Crystal & Space group & System & Method & Remark & Result \\
\hline
Ba4O12PbSn3 & Im-3m & substitutional Ge impurity at the Sn site (Ge_Sn), 1 in every 6 substituted & HSE06 & doubtful & calculated largest Eg near the Fermi energy 1.301 eV \\
CuF6K2Ni & I4/mmm & substitutional Zn impurity at the Cu site (Zn_Cu), 1 in every 4 substituted & PBEsol & - & a-axis length 5.656 Å; cell parameter along the c axis 7.989 Å; average distance from the dopant site to its 6 nearest neighbors 2.014 Å; relative change in mean atomic volume 0.557 % \\